Simulation summary

[DFT-r2SCAN] Mg₁₄ZrCu (P6̄m2): number of electrons per f.u. not assigned to any atom = 0.16
[DFT-r2SCAN] Mn2AuN (P63/mmc), 197Au Mössbauer spectrum: Mössbauer quadrupole splitting of gold = -0.77 mm/s, Vzz(Au) = -6.50 ×10²¹ V/m², gold electric field gradient (EFG) asymmetry parameter = 0.88
[DFT-r2SCAN] Sr₂MgAu₂ (Immm), 197Au Mössbauer effect: Mössbauer quadrupole splitting of gold = 1.79 mm/s, Vzz(Au) = 16.6 ×10²¹ V/m², gold electric field gradient (EFG) asymmetry parameter = 0.31
[DFT-r2SCAN] ZrAu₂Zn₈ (Immm), 197Au Mössbauer effect: Mössbauer quadrupole splitting of gold = -1.32 mm/s, Vzz(Au) = -12.3 ×10²¹ V/m², gold electric field gradient (EFG) asymmetry parameter = 0.26
[r2SCAN+rVV10 with HSE06 band edges] RbErO₂ (0001)/trigonal GeO₂ (101̄0) heterojunction (remark: 4f levels left out): valence band offset of RbErO₂ with respect to GeO₂ = 4.52 eV, conduction band offset of RbErO₂ with respect to GeO₂ = 4.18 eV
[r2SCAN with spin–orbit coupling] MoNiP8 (P-31c), holes (remark: The undoped crystal's own electrons and holes change the coefficient by 10 μV/K or more up to 10²¹ per cm³ at 300 K, up to 10²¹ at 600 K and up to 10²¹ at 900 K, and the second set's often at heavier doping and lower temperature too. Those values hang on the overlap, and on giving electrons and holes the same relaxation time. r2SCAN can close a real gap): Seebeck coefficient S at T = 600 K and doping concentration 1e+18 cm⁻³ = 8 μV K⁻¹, Seebeck coefficient S at T = 600 K and doping concentration 1e+19 cm⁻³ = 9 μV K⁻¹
[DFT-r2SCAN] Y₂PtS (R3̄m): free-carrier plasma frequency = 2.88 eV, root-mean-square Fermi velocity = 3.64 ×10⁵ m/s, ρλ = 23.6 ×10⁻¹⁶ Ω m², lowest Drude plasma frequency = 1.83 eV, maximum Drude plasma frequency = 3.28 eV, resistivity × MFP along the best axis = 18.7 ×10⁻¹⁶ Ω m²
[DFT-r2SCAN] SrMg₅Ir₂ (Immm): abs(CQ) for Ir = 74.4 MHz, max. NQR freq. (Ir) = 41.9 MHz
[r2SCAN with spin–orbit coupling] NaNbN₂ (R3̄m): intrinsic c-axis thermopower at 600 K = -889 μV K⁻¹
[r2SCAN with HSE06 band edges] ordered AgIn₀.₅Al₀.₅O₂ (P3̄m1), In-on-Al antisite defect, chemical potentials set by the host's decomposition products (remark: Its formation energy is below zero at every Fermi level, so either the crystal takes up this defect in bulk, or a competing phase that would limit it isn't listed): formation energy (EF = Eg/2) = -0.81 eV
[DFT-r2SCAN] Cs2BiF6 (Fm-3m): net spin moment = 0.00 μB/atom
[r2SCAN with HSE06 band edges] AlGaSb₂ (001) with a MoSi₂ overlayer (remark: this method failed a lab check: a barrier's change between two contacts on one III–V crystal; this method failed a lab check: a barrier's change between two nitrides or other such compounds on Si or Ge): barrier height ΦBp = 0.25 eV
[r2SCAN+rVV10] K₂Dy₂NpSe₆ (C2/m) (remark: 4f levels left out): calculated E_gap with SO coupling = 1.28 eV
[r2SCAN with HSE06 band edges] Sr6TiO8 (Fm-3m), Al on Ti's site, in the growth that favours it most (remark: further charges may be stable): formation energy (EF = Eg/2) = 0.72 eV
[r2SCAN with HSE06 band edges] Li5ReO6 (C2/m), V on Li's site, site 4g at 0 0.32 0 (remark: further charges may be stable): (+1/+2) charge transition level above the VBM = 2.94 eV, (+1/+2) charge transition level below the CBM = 0.66 eV, (0/+1) charge transition level above the VBM = 3.54 eV, (0/+1) charge transition level below the CBM = 0.06 eV
[DFT-r2SCAN] LaHf2Ir2 (I4/mmm), 193Ir Mössbauer spectrum: Mössbauer quadrupole splitting of iridium = -3.08 mm/s, Vzz(Ir) = -20.0 ×10²¹ V/m², iridium electric field gradient (EFG) asymmetry parameter = 0.00
[HSE06 with spin–orbit coupling] junction between GaAs₀.₉₃₇₅P₀.₀₆₂₅ and In₀.₄₃₇₅Al₀.₅₆₂₅P, strained to GaAs (001): conduction band offset of In₀.₄₃₇₅Al₀.₅₆₂₅P with respect to GaAs₀.₉₃₇₅P₀.₀₆₂₅ = 0.119 eV
[r2SCAN+rVV10] BaS (100)/SiO₂ (001) [P4₁2₁2] stack: interfacial work of separation = 0.54 J/m2, interfacial dipole shift = -1.39 eV
[G₀W₀@r2SCAN] PbCuAsS3 (Pmn21), on the r2SCAN structure: calculated energy gap = 1.78 eV; vs measured: band gap 1.33 eV (295 K)
[r2SCAN+rVV10] Hg3Se2Cl2 (I213): Vzz(Hg) = -50.1 ×10²¹ V/m², mercury electric field gradient (EFG) asymmetry parameter = 0.23, abs(CQ) for Hg = 469 MHz, max. NQR freq. (Hg) = 236 MHz
[DFT-r2SCAN] SrOsO4 (Pbcm), 189Os Mössbauer spectrum: Os quadrupole coupling constant = -31.57 mm/s, Vzz(Os) = -44.3 ×10²¹ V/m², osmium electric field gradient (EFG) asymmetry parameter = 0.71
[r2SCAN with HSE06 band edges] Ca₂PtSnO₆ (P2₁/c), Al-for-Sn substitution, at the defect's most favorable μ limit (remark: further charges may be stable): formation energy (EF = Eg/2) = 0.59 eV
[HSE06 with spin–orbit coupling] CsReF₈ (P4/nmm), p-type carriers (remark: The holes are so heavy that they may hop rather than move in bands, which the calculation assumes): Seebeck coefficient S at T = 600 K and doping concentration 1e+18 cm⁻³ = 838 μV K⁻¹, Seebeck coefficient S at T = 600 K and doping concentration 1e+19 cm⁻³ = 640 μV K⁻¹, Seebeck coefficient S at T = 600 K and doping concentration 1e+20 cm⁻³ = 441 μV K⁻¹, Seebeck coefficient S at T = 600 K and doping concentration 1e+21 cm⁻³ = 237 μV K⁻¹
[DFT-r2SCAN] TiCoRhZn (F4̄3m): mean spins by Hirshfeld partitioning (Co) = 0.90 μB